DFT results

bare W(110) slab, tetrakis(dimethylamido)zirconium adsorbed on a full inhibitor layer of aniline (bound by aniline → C6H6N* + ½ H2; 2.0 per nm²), 1.48 nm² cell, gas at 10 Pa; transition-state theory on optB88-vdW//r2SCAN+rVV10 (remark: not checked against measurements; its electronic state is in doubt; with estimated vibrations); log10 of the equilibrium fractional coverage by the intact molecule, ignoring reactions (250 °C): -5.0
methylated amorphous SiO2 (a model of SiOCH), with 2.8 Si-CH3 and 1.4 OH per nm², pentakis(dimethylamido)tantalum adsorbed, 1.45 nm² cell, gas at 10 Pa; transition-state theory on HSE06-D3(BJ)//r2SCAN+rVV10 (remark: not checked against measurements; one patch of a glass that a learned potential made; the slab may have a lower form); log10 of the equilibrium fractional coverage by the intact molecule, ignoring reactions (250 °C): -6.6
amorphous Si3N4 surface with 4.3 NH2 nm⁻² and 4.3 NH nm⁻², bis(ethylcyclopentadienyl)ruthenium adsorbed on a full inhibitor layer of HCOOH (bound by HCOOH + NH2* → CHO2* + NH3; 4.3 per nm²), less one molecule per cell,, 1.16 nm² cell, gas at 10 Pa; transition-state theory on optB88-vdW//r2SCAN+rVV10 (remark: not checked against measurements; crowded by its periodic images; one patch of a glass that a learned potential made; the slab has a lower form; with estimated vibrations); log10 of the equilibrium fractional coverage by the intact molecule, ignoring reactions (250 °C): -3.0
OH-terminated amorphous Al2O3 (7.2 OH nm⁻²), Si3H8 adsorbed, 1.11 nm² cell, gas at 10 Pa; transition-state theory on HSE06-D3(BJ)//r2SCAN+rVV10 (remark: not checked against measurements; includes a surface proton's move; one patch of a glass that a learned potential made; the slab has a lower form); log10 of the equilibrium fractional coverage by the intact molecule, ignoring reactions (250 °C): -4.3
amorphous HfO2 with 6.7 OH per nm², (cyclopentadienyl)tris(dimethylamido)hafnium adsorbed on a full inhibitor layer of HCOOH (bound by HCOOH + OH* → CHO2* + H2O; 6.7 per nm²), less one molecule per cell,, 1.19 nm² cell, gas at 10 Pa; transition-state theory on HSE06-D3(BJ)//r2SCAN+rVV10 (remark: not checked against measurements; one patch of a glass that a learned potential made; with estimated vibrations); log10 of the equilibrium fractional coverage by the intact molecule, ignoring reactions (250 °C): -5.5
bare Mo(110) slab, tricarbonyl(trimethylenemethane)ruthenium adsorbed on a full inhibitor layer of bis(dimethylamino)dimethylsilane (bound by SiMe2(NMe2)2 → SiC6H17N2* + ½ H2; 2.0 per nm²), 1.54 nm² cell, gas at 10 Pa; transition-state theory on rev-vdW-DF2//r2SCAN+rVV10 (remark: not checked against measurements; it binds more strongly between the inhibitors; with estimated vibrations); log10 of the equilibrium fractional coverage by the intact molecule, ignoring reactions (250 °C): -10.8
bare Ru(0001) slab, (cyclopentadienyl)tris(dimethylamido)hafnium adsorbed on a full inhibitor layer of ethanethiol (bound by EtSH → C2H5S* + ½ H2; 6.3 per nm²), 1.57 nm² cell, gas at 10 Pa; transition-state theory on rev-vdW-DF2//r2SCAN+rVV10 (remark: not checked against measurements; with estimated vibrations); log10 of the equilibrium fractional coverage by the intact molecule, ignoring reactions (250 °C): -10.9
bare TiN(100), tetrakis(dimethylamido)zirconium adsorbed on a full inhibitor layer of acetic acid (bound by AcOH → C2H3O2* + ½ H2; 5.6 per nm²), less one molecule per cell,, 1.78 nm² cell, gas at 10 Pa; transition-state theory on rev-vdW-DF2//r2SCAN+rVV10 (remark: not checked against measurements; its electronic state is in doubt; with estimated vibrations); log10 of the equilibrium fractional coverage by the intact molecule, ignoring reactions (250 °C): -6.4